Y3Mn2Si3 (space group Cmcm) by r²SCAN => net magnetization 0.00 μB/atom
Cs2FeH5 (space group C2/m) by r²SCAN => net magnetization 0.00 μB/atom
vanadium(III) fluoride (VF3) (space group C2/c) by r²SCAN => net magnetization 0.00 μB/atom
Sb2C6AsF9 (space group Pm) by r2SCAN+rVV10 => net magnetization 0.00 μB/atom
Ba2MgMnO6 (space group Fm-3m) by GGA-PBE => net magnetization 0.10 μB/atom
MgCuIn (space group Pnma) by r²SCAN => net magnetization 0.00 μB/atom
YZrAu2 (space group Fm-3m) by GGA-PBE => net magnetization 0.00 μB/atom
BaBe4O5 (space group Pmn21) by r²SCAN => net magnetization 0.00 μB/atom
NaCu2TaS4 (space group Ama2) by GGA-PBE => net magnetization 0.00 μB/atom
Li4ZnP2 (space group R3m) by LAK => net magnetization 0.00 μB/atom
KNi2In9 (space group P6/mmm) by r²SCAN => net magnetization 0.00 μB/atom
argentous oxide (Ag2O) (space group P3121) by GGA-PBE => net magnetization 0.00 μB/atom
lanthanum triiodide (LaI3) (space group P63/mmc) by HSE06+D3 => net magnetization 0.00 μB/atom
T′-phase praseodymium cuprate by GGA-PBE (remark: 4f moments left out) => net magnetization 0.00 μB/atom
lithium zinc silicate (Li2ZnSiO4) (space group P-42m) by r²SCAN => net magnetization 0.00 μB/atom
CsTiF4 (space group P4/mbm) by r²SCAN => net magnetization 0.00 μB/atom
RbSn2Br5 (space group I4/mcm) by r2SCAN+rVV10 => net magnetization 0.00 μB/atom
chalcopyrite In0.5Al0.5As (space group I-42d) by r²SCAN => net magnetization 0.00 μB/atom
α-B (space group R-3m) by GGA-PBE => net magnetization 0.00 μB/atom
PbNiF6 (space group R-3) by r2SCAN+U => net magnetization 0.00 μB/atom
K2LiScP2 (space group P-4m2) by r2SCANh => net magnetization 0.00 μB/atom
K2(H2SO4)(HSO4)2 (space group Fdd2) by r2SCAN+rVV10 => net magnetization 0.00 μB/atom
Tm5Al2Ge (space group Fmmm) by r²SCAN (remark: 4f moments left out) => net magnetization 0.00 μB/atom
fcc erbium trihydride by r²SCAN (remark: 4f moments left out) => net magnetization 0.00 μB/atom